Calculated properties

Formula & System & Method & Remark & Common logarithm of the net per-site reaction rate in s⁻¹ at 150 °C, competition from other reactions ignored & Common logarithm of the net per-site reaction rate in s⁻¹ at 250 °C, competition from other reactions ignored & Common logarithm of the net per-site reaction rate in s⁻¹ at 350 °C, competition from other reactions ignored \\
\hline
amorphous Si3N4 with 4.3×10¹⁴ cm⁻² NH2 and 4.3×10¹⁴ cm⁻² NH & reaction RuO4 → RuO4* (in which the surface's Si-N bond parts) at a full inhibitor layer of octylphosphonic acid (bound by OctPO3H2 + NH2* → PC8H18O3* + NH3; 4.3 per nm²), 1.16 nm² slab cell, gas phase at 10 Pa & transition-state theory on HSE06-D3(BJ)//r2SCAN+rVV10 & not checked against measurements; from a constrained structure, not a true saddle; its edge-sharing tetrahedra may be unusually reactive; one patch of a glass that a learned potential made; the final products' energy is unknown; the slab has a lower form; with estimated vibrations & -56.7 & -45.7 & -38.2 \\